Computed values

When the etch step *OH + *OH → *O + H2O(g) (H2O forming from OH and a neighbouring OH; once the site has reacted with 2 HCl) on bare rutile SnO<sub>2</sub>(110) slab (A<sub>cell</sub> = 1.29 nm²) is calculated with HSE06-D3(BJ)//r2SCAN+rVV10 (remark: sensitive to the slab's thickness; the initial surface may have a lower form), the calculated electronic gap of the starting thin slab model, counting surface states is 2.44 eV, the vacuum-referenced highest occupied eigenvalue of the slab prior to the step is -8.68 eV and the LUMO level of the slab before the etch step (E<sub>vac</sub> = 0) is -6.24 eV.
When Na diffusion by exchange with a vacancy in AlCTa<sub>2</sub> (P6<sub>3</sub>/mmc, #194) (on the Al sublattice, in a pair with one Al vacancy) is calculated with RPBE on r2SCAN geometries (remark: the same calculation in r2SCAN missed its lab check; diffusion in real samples may be far faster), the activation energy for diffusion including the vacancy formation energy relative to bulk aluminum is 3.62 eV.
When an ordered monolayer of the alkyne C8H6 (R-C≡CH → RCC* + ½ H2, R = phenyl) on bare Co(0001) (3.81 molecules per nm², 2 per cell) is calculated with rev-vdW-DF2 (remark: this kind of calculation missed its lab check; such changes were mostly too negative), the ΔWF upon coating is -1.15 eV.
When one HF molecule in As<sub>2</sub>Se<sub>3</sub> in the amorphous state (transition-state structure in one cell's limiting constriction, whose centre lies 2.19 Å from the nearest atom of the undistorted network, shortest contact 2.60 Å from guest H to host Se) is calculated with r2SCAN+rVV10 (remark: a learned potential made the glass; the gas only turns or shifts at the saddle; a lower path may be missing), the maximum guest harmonic frequency in the frozen-host approximation is 3660 cm^-1, the 2nd highest harmonic frequency of the guest (host atoms fixed) is 540 cm^-1, the 3rd largest harmonic wavenumber of the guest species with the host immobilized is 190 cm^-1, the ω<sub>harm</sub> of the guest (4th highest mode, fixed host) is 160 cm^-1 and the ω<sub>harm</sub> of the guest (5th highest mode, fixed host) is 110 cm^-1.
When an O atom (bonded to 3 Hf at 2.04 to 2.10 Å; 2.5 Å from the defect's centre; 3.3 Å into the amorphous HfO2 from the SiO2/HfO2 interface nearest the channel's upper face) at an O vacancy (charge 0; 1.1 Å into the amorphous HfO2 from the SiO2/HfO2 interface nearest the channel's upper face) in a stack of film of HfO<sub>2</sub> on SiO<sub>2</sub>-covered Si(001) is calculated with r2SCAN ΔSCF on HSE06 geometries (remark: atoms' shifts narrowly missed their lab check; one small model of the interface; a final state kept from drawing electrons into an empty level), the E<sub>B</sub>(O 1s, with defect) − E<sub>B</sub>(O 1s, same atom without defect) is 0.03 eV.
We ran TASK on an O vacancy with 2 of its neighboring O swapped for 2 N, near the a-Al<sub>2</sub>O<sub>3</sub>/a-InGa<sub>3</sub>Zn<sub>2</sub>O<sub>8</sub> interface (z = 0.3 Å into amorphous InGa<sub>3</sub>Zn<sub>2</sub>O<sub>8</sub>, with z = 0 at interface 1) (remark: one site in one model; a metastable level in HSE06; involves a charge at which two N have bonded as N2 or its anion; includes a wider rearrangement of the stack; the same calculation in HSE06 missed its lab check) and found that its E(+5/+4) − E<sub>V</sub>, with E<sub>V</sub> of amorphous InGa<sub>3</sub>Zn<sub>2</sub>O<sub>8</sub> is 1.21 eV.
We ran B3LYP-D4/C-PCM on the first transition state in the aqueous cleavage of the Si-O bond of SiF3-OSiH3 (a cluster model of SiO2) by acid hydrolysis with H3O⁺ (no further explicit waters, etchant at 1 mol/L, associative path; at this point: Si-O forms and H transfer) and found that its interatomic distance r(Si-O) for the bond to the departing group is 1.689 Å, its imaginary frequency magnitude is 157 cm^-1, its forming Si–O bond distance is 2.452 Å and its angle between the forming bond and the leaving-group bond is 68 deg.
When an In atom (bonded to 6 O; 2.74 Å from the defect) at an O vacancy holding two H (charge +2; as one H on metal and a hydroxyl; the missing O was bonded to 3 In and 1 Ga; nearest metals In at 2.1 Å, In at 2.2 Å, Ga at 2.4 Å, In at 2.4 Å and Ga at 3.7 Å) in amorphous oxide with a metal composition of In:Ga:Zn = 3:2:1 is calculated with LAK on r2SCAN geometries (remark: such values missed their lab check, which had only other elements; a learned potential made the glass), the ¹¹⁵In nuclear quadrupole coupling constant (C_Q) is 169 MHz.
We ran r2SCAN+rVV10 on P21/c HfO<sub>2</sub> with 6.25% of the cations replaced by La, charge-balanced by O vacancies at 1.56% site concentration (epitaxially strained to the (001) plane of the polar phase at -3% biaxial strain, in its own lowest-energy orientation, single Hf<sub>30</sub>La<sub>2</sub>O<sub>63</sub> SQS) (remark: not checked against measurements) and found that its relative energy with respect to the ferroelectric Pca2_1 film is -7.8 meV per formula unit.
We ran r2SCAN+rVV10 on Sb_2 on a bare (110)-oriented rutile TiO<sub>2</sub> substrate (lowest-energy 3D or upright configuration) (remark: depends on the slab's thickness) and found that its minimum intra-cluster Sb-Sb bond length is 2.47 Å, its d<sub>min</sub> to surface Ti is 3.19 Å, its total Bader charge of the cluster is 0.11 e, its m<sub>s</sub> of the cluster (Hirshfeld, net) is 0.0 μB and its cluster adhesion energy referenced to the unrelaxed gas-phase cluster in its supported shape (positive means bound) is 0.49 eV.
We ran r2SCAN on NaCl (Fm-3m) (in tension along [100], other stresses relaxed) and found that its energy relative to the unstrained structure at 1% tensile strain is 0.4 meV per atom, its energy relative to the unstrained structure at 2.5% tensile strain is 2.3 meV per atom, its energy relative to the unstrained structure at 5% tensile strain is 8.1 meV per atom, its energy relative to the unstrained structure at 7.5% tensile strain is 16.1 meV per atom, its energy relative to the unstrained structure at 8.1% tensile strain is 18.3 meV per atom and its energy relative to the unstrained structure at 8.8% tensile strain is 20.7 meV per atom.
When the mean spectrum of 8 random O atoms in amorphous oxide with a metal composition of In:Ga:Zn = 1:1:2 (quenched, defect-free, sample ID 5, 1 eV broadening applied, energy calibrant: measured ZnO peak) is calculated with LAK with a full core hole on r2SCAN geometries (remark: such values missed their lab check; a learned potential made the glass), the O K-edge absorption onset at a cross section of 0.25 Mb is 532.23 eV, the O K-edge XAS intensity-weighted average energy (IWAE, 528–548 eV) is 538.46 eV and the position of the only O K-edge absorption peak is 534.8 eV.
When the aqueous conversion of [Co(H3SiO4)(OH)(H2O)4]⁺ (octahedral, singlet, ligand bound by 1 O, protonated at O ×3) to [Co(H3SiO4)(OH)(H2O)4]⁺ (octahedral, quintet, ligand bound by 1 O, protonated at O ×3) (ligand, in any protonation state: silicate) is calculated with ωB97M-V/SMD//B3LYP-D4 with 12 explicit outer waters and a learned potential's vibrations (remark: not checked against measurements; unsure by about 10 kJ/mol), the ΔG⦵ at 25 °C is 16.0 kJ mol⁻¹.
We ran rev-vdW-DF2 on atomic H on IrSi(011), Si termination, axis convention b < a < c, precovered by 7.6 Si per nm² (slab cell with a surface area of 1.57 nm²) and found that its minimum bond length from adsorbed-species hydrogen to surface silicon is 1.50 Å.
When the formation of RuH(PF<sub>3</sub>)<sub>4</sub> and H<sub>2</sub> from RuH<sub>2</sub>(PF<sub>3</sub>)<sub>4</sub> and a free H atom via gas-phase abstraction is calculated with r2SCAN-D4//ωB97X-D3(BJ) (remark: the same calculation in ωB97M-V missed its lab check on activation energies), the ΔH‡(298 K) relative to separated reactants on the doublet surface is -14.1 kJ mol⁻¹.
When Ti(CH3CH(CH3)O)4 adsorbed on Si-terminated C54-TiSi2(111) precovered with 8.8 Si per nm² (1.82 nm² cell) is calculated with optB88-vdW//rev-vdW-DF2 (remark: the same calculation in rev-vdW-DF2 missed its lab check on clean surfaces; the search may have missed a lower arrangement of the layer; the clean surface was searched harder than the layer; it binds differently on the clean surface), the ΔE<sub>ads</sub> relative to the clean surface (positive = weaker adsorption) is 0.20 eV.
We ran r2SCAN on N replacing O paired with Sn replacing Ga in indium gallium zinc oxide (P2/m, #10) (ordered cation arrangement, at the O site with 2 Ga and 2 Zn nearest neighbours, mean distance 2.03 Å, net magnetization 1 μB in charge state +1 and 0 μB in charge state 0, metastable structure in charge state 0) (remark: such values missed their lab check) and found that its energy released on relaxing charge state +1 from the equilibrium geometry of charge state 0 to its own is 0.66 eV, its Huang–Rhys factor for lattice relaxation after the charge-state change 0 → +1, evaluated in charge state +1 is 21, its ħω_eff, charge state q = +1, along the +1/0 configuration coordinate is 23 meV, its energy released on relaxing charge state 0 from the equilibrium geometry of charge state +1 to its own is 0.94 eV, its Huang–Rhys factor for lattice relaxation after the charge-state change +1 → 0, evaluated in charge state 0 is 27 and its ħω_eff, charge state q = 0, along the +1/0 configuration coordinate is 29 meV.
When the O atom (of those within 4 Å) whose 1s level changes most at an O vacancy holding one H (charge -1; with two electrons trapped on metals) in amorphous In-Ga-Zn oxide (In:Ga:Zn = 10:1:1) is calculated with r2SCAN ΔSCF (remark: not checked against measurements; a learned potential made the glass; most sites may ionize in a larger cell; some sites aren't minima in HSE06; some sites include a lasting rearrangement of the glass; most sites are probably less stable than at charge +1), the 1σ spread of the O 1s core-level binding-energy shift over 23 sites is 0.35 eV.
When non-polar orthorhombic (Pbcn) Hf0.5Zr0.5O2 with Sc on 12.5% of the cation sites and W on 6.25% of the cation sites (stress-free, one quasi-random Hf13Zr13Sc4W2O64 cell) is calculated with PBEsol (remark: not checked against measurements), the smallest of the three pseudocubic lattice parameters is 4.914 Å, the median of the three pseudocubic lattice parameters is 5.191 Å and the largest pseudocubic lattice parameter is 5.700 Å.
We ran r2SCAN on HSE06 geometries on Mo replacing Al in wurtzite aluminium nitride (P6<sub>3</sub>mc, #186) (charge -1, spin 2, about C1 symmetry, nucleus: Al with 4 N at 1.82 to 1.90 Å, 3.19 Å from the atom with the most spin) (remark: the isotropic part lacks core polarization) and found that its isotropic ²⁷Al HFCC is 7.86 MHz and its ²⁷Al anisotropic hyperfine constant b (A∥ = a + 2b) is -0.49 MHz.
We ran PBEsol on the band of the torsion of OH bonded to Hf (one mode per cell) at the reacting site after the step O-HfI3* + H2O → O-HfI2(OH)* + HI (earlier: HfI4 binds at O-H and loses I as HI) on alpha-cristobalite SiO<sub>2</sub> (101) surface carrying 4.9 × 10¹⁴ single silanols/cm² (1.6 nm² per periodic cell) (remark: such values missed their lab check in r2SCAN+rVV10; the product may have lower forms; less sure, as it couples to atoms that were held) and found that its harmonic frequency ω is 348 cm^-1.
We ran rev-vdW-DF2 on MoI<sub>4</sub>* on I-precovered Mo(110), 5.3 I nm⁻² (slab cell with a surface area of 1.12 nm²) (remark: an adsorbed state may be short-lived) and found that its total net Bader charge summed over the adsorbate atoms is -0.14 e, its adsorption-induced work function change is 0.41 eV and its ω<sub>max</sub> of the adsorbate (harmonic) is 255 cm^-1.
When a Zr atom (bonded to 6 O at 1.99 to 2.26 Å; 2.1 Å from the defect's centre; 4.1 Å into the orthorhombic Hf0.5Zr0.5O2 from the interface) at an O vacancy (charge 0; 5.9 Å into the orthorhombic Hf0.5Zr0.5O2 from the interface) in a stack of orthorhombic Hf<sub>0.5</sub>Zr<sub>0.5</sub>O<sub>2</sub>(100)/amorphous SiO<sub>2</sub> stack is calculated with r2SCAN ΔSCF on HSE06 geometries (remark: atoms' shifts narrowly missed their lab check; one small model of the interface; the alloy is an ordered stand-in), the E<sub>B</sub>(Zr 3d, with defect) − E<sub>B</sub>(Zr 3d, same atom without defect) is -0.89 eV.
When HCHO* → HCO* + H* on Rh(111) with 2.5 Me-amd per nm² (1.57 nm² cell, Me-amd: N,N'-dimethylacetamidinate) is calculated with r2SCAN+rVV10//rev-vdW-DF2 (remark: the same calculation in rev-vdW-DF2 missed its lab check on clean surfaces' barriers; the slab's lower magnetic state isn't used; the clean surface's cell may differ in width), the E<sub>TS</sub>(covered) − E<sub>TS</sub>(clean), both relative to the gas phase is -0.12 eV.
We ran HSE06 on r2SCAN+rVV10 geometries on Si-substituted wurtzite AlN (cation-site fraction 6.25%) with compensating cation vacancies (cation-site fraction 2.08%) ((0001) film, in-plane biaxial strain -2%, a single quasi-random Al<sub>44</sub>Si<sub>3</sub>N<sub>48</sub> configuration, best (lowest) unconstrained path found for reversing P in 48 f.u.) and found that its calculated band gap (at the transition state) is 4.25 eV.
When interstitial hydrogen atom at the 1/2⟨111⟩ screw dislocation in elemental tantalum (Im-3m, #229) (1/2⟨111⟩ dislocation, line along ⟨111⟩, one defect every 8.5 Å along the dislocation) is calculated with r2SCAN on PBEsol geometries (remark: this method missed its lab check; only the best place tried, as it's hardly bound or is repelled), the segregation energy to the dislocation, sign chosen so that positive means attraction is -0.02 eV.
We ran r2SCAN molecular dynamics on the recoil ejection of MoF from the surface of monolayer of MoS<sub>2</sub> with S replaced by F at 8.6 per nm² (Mo at z<sub>top</sub> − 1.90 Å (z<sub>top</sub> = highest atom), MoF kicked as one unit along the outward normal with its shared ligands, bonded to the surface via 3 Mo-S, 2 Mo-F and 2 F-Mo, A = 1.40 nm², T = 0 K, 10.65 eV recoil, single trajectory) and found that its increase in potential energy at t = 14.28 fs is 2.94 eV, its increase in potential energy at t = 31.21 fs is 4.75 eV, its increase in potential energy at t = 50.66 fs is 5.73 eV, its increase in potential energy at t = 69.76 fs is 6.03 eV, its increase in potential energy at t = 89.37 fs is 5.99 eV and its increase in potential energy at t = 112.15 fs is 6.41 eV.
When gaseous GeMe(NH2)2 (name: diamido(methyl)germanium) is calculated with binary-encounter-Bethe (BEB) theory on G0W0 levels//ωB97X-D3(BJ) (remark: not checked against measurements), the total ionisation cross section σ<sub>ion</sub> for 50 eV electrons is 12.4 Å², the total ionisation cross section σ<sub>ion</sub> for 70 eV electrons is 12.9 Å², the total ionisation cross section σ<sub>ion</sub> for 100 eV electrons is 12.4 Å², the total ionisation cross section σ<sub>ion</sub> for 200 eV electrons is 9.63 Å², the total ionisation cross section σ<sub>ion</sub> for 500 eV electrons is 5.56 Å² and the total ionisation cross section σ<sub>ion</sub> for 1000 eV electrons is 3.34 Å².
We ran r2SCAN+rVV10 on initially bare diamond(100), with symmetric dimers (2×1), after adsorbing 4.0 HF per nm² (1.01 nm² slab cell) (remark: r2SCAN+rVV10's magnetism here may be an artefact) and found that its mean net atomic charge (Bader) of added F with 1 C neighbors is -0.68 e and its mean length of the F-C bonds formed by added F with C coordination number 1 is 1.377 Å.
When perovskite-phase SrTiO<sub>3</sub> with Mg occupying 1 of the Ti sites and La occupying 2 of the Sr sites in 8 formula units (lowest-energy config. found, stress = 0, SG P1, pseudocubic a ≤ b ≤ c) is calculated with LDA (remark: the same calculation in r2SCAN+rVV10 missed its lab check; functionals disagree on how polar it is; the cell is polar, so this may be a frozen ferroelectric's response; omits the quantum motion that keeps real SrTiO3 non-polar), the fraction of the b-axis ionic permittivity due to the soft mode is 0.13.
When the reaction PH3(g) → PH2* + H* (dissociative adsorption) at two neighbouring top atoms (bare Si and bare Si) on 4H-SiC(0001) that is otherwise covered with H (in-plane supercell area 0.98 nm²) is calculated with transition-state theory on ωB97M-V//r2SCAN+rVV10 (remark: r2SCAN+rVV10 missed its lab check on barriers; a spin crossing wasn't calculated), the log10(k/s⁻¹) from the adsorbed state at 1100 °C is 12.5, the log10(k/s⁻¹) from the adsorbed state at 1350 °C is 12.6 and the log10(k/s⁻¹) from the adsorbed state at 1600 °C is 12.6.
When a Zn atom (bonded to 4 O; 3.85 Å from the defect) at an O vacancy holding two H (charge +2; as one H on metal and a hydroxyl; the missing O was bonded to 2 Ga and 1 Zn; nearest metals Ga at 1.9 Å, Ga at 1.9 Å, Ga at 3.5 Å, Zn at 3.8 Å and Ga at 3.8 Å) in amorphous GaZnO_x (Ga/Zn = 1/1) is calculated with HSE06 on r2SCAN geometries (remark: such values missed their lab check; a learned potential made the glass; includes a lasting rearrangement of the glass), the zinc-67 quadrupolar coupling C_Q is 25.6 MHz.